Computed values

| formula | space group | system | functional | remark | mean electron mass [electron masses] |
|---|---|---|---|---|---|
| monoclinic WMoSSe$_{3}$ | P2$_{1}$/m, monoclinic | at 1.5 GPa | vdW-DF2 | doubtful | 0.80 |
| triclinic Mg$_{3}$ZnSn$_{2}$Si$_{2}$O$_{12}$ | P1, triclinic | - | r²SCAN | - | 0.39 |
| tetragonal K$_{2}$CaI$_{4}$ | I4/mmm, tetragonal | - | r²SCAN | - | 0.62 |
| C3H5AuClN | P21/m | at 2 GPa | r2SCAN+D3(BJ) | - | 1.89 |
| trigonal Sr$_{3}$HfTiMnO$_{9}$ | P3m1, trigonal | on the lattice of Ba3HfTiMnO9 | PBEsol | doubtful | 0.78 |
| hexagonal AuBiO$_{2}$ | P6$_{3}$/mmc, hexagonal | - | PBEsol | - | 0.43 |
| Ca2Ge4Se3S3 | P2/m | - | HSE06 | - | 0.23 |
| triclinic C$_{3}$H$_{6}$N$_{8}$ | P$\bar{1}$, triclinic | +2% biaxial strain in the (001) plane, other dimensions held | HISS | doubtful | 3.76 |
| orthorhombic C$_{8}$O$_{4}$Se$_{2}$ | Pca2$_{1}$, orthorhombic | on the lattice of C8O4S2 | mBJ | - | 3.18 |
| monoclinic Na$_{2}$ScBiSe$_{2}$S$_{2}$ | P2/m, monoclinic | +1% biaxial strain in the (001) plane | v2-sregTM | doubtful | 0.83 |
| SnCl3Br | Pmn21 | at 0.5 GPa | r2SCAN+D3(BJ) | - | 0.75 |
| rhombohedral K$_{4}$CuCl$_{5}$ | R3m, rhombohedral | - | vdW-DF-C09 | - | 0.66 |
| Ba2BiTaO6 | C2/m | - | HSE06 | - | 0.48 |
| rhombohedral Na$_{2}$ScInCl$_{6}$ | R3, rhombohedral | +2.25% uniaxial strain along [1-100] | r²SCAN | doubtful | 5.36 |
| monoclinic AsS$_{2}$ | C2/m, monoclinic | - | r2SCAN+D3(BJ) | - | 0.45 |
| triclinic C$_{10}$H$_{12}$Sb$_{2}$O$_{4}$ | P$\bar{1}$, triclinic | - | rVV10 | - | 1.75 |
| trigonal RbCrS$_{2}$O$_{8}$ | P$\bar{3}$, trigonal | on the lattice of KCrS2O8 | HSE06 | doubtful | 6.74 |
| dolomite-type MgCdC$_{2}$O$_{6}$ | - | -4.5% uniaxial strain along [11-20] | r²SCAN | doubtful | 0.93 |
| tetragonal Cd$_{4}$ZnSe$_{5}$ | I$\bar{4}$, tetragonal | -1.2% biaxial strain in the (001) plane | HSE06 | - | 0.11 |
| SrSiF6 | R-3 | - | LDA | - | 0.52 |
| chalcopyrite CuBSe$_{2}$ | I$\bar{4}$2d, tetragonal | at 12 GPa | r²SCAN | - | 0.40 |
| ilmenite-type ZnGeO3 | R-3 | - | r²SCAN | - | 0.25 |
| hexagonal K$_{4}$Na$_{2}$SbBi | P$\bar{6}$m2, hexagonal | - | WC | doubtful: the gap is so narrow that the bands may be inverted | 0.07 |
| trigonal Sr$_{5}$PbS$_{6}$ | P$\bar{3}$1m, trigonal | - | WC | - | 1.08 |
| monoclinic C$_{6}$H$_{6}$IP | P2$_{1}$/m, monoclinic | - | HLE16 | doubtful | 2.90 |
| orthorhombic Y$_{4}$S$_{3}$O$_{4}$ | Amm2, orthorhombic | at 4.5 GPa | PBEsol | - | 0.33 |
| trigonal Fr$_{3}$HCl$_{2}$ | P$\bar{3}$m1, trigonal | - | PBEsol | - | 0.42 |
| orthorhombic Ga$_{2}$BPAs$_{2}$ | Imm2, orthorhombic | +2% biaxial strain in the (001) plane | HSE06 | - | 0.30 |
| monoclinic SnTeS$_{4}$ | P2/m, monoclinic | +1.5% shear strain between [100] and [010] | r2SCAN+D3(BJ) | - | 0.42 |
| orthorhombic strontium stannate | Pnma, orthorhombic | +3.6% shear strain between [001] and [010] | PBEsol | - | 0.40 |
| triclinic ZrS$_{2}$I$_{2}$ | P$\bar{1}$, triclinic | - | r2SCAN+D3(BJ) | - | 1.96 |
| trigonal SrMg$_{2}$Sb$_{2}$O$_{8}$ | P$\bar{3}$, trigonal | on the lattice of SrMg2P2O8 | PBEsol | - | 0.45 |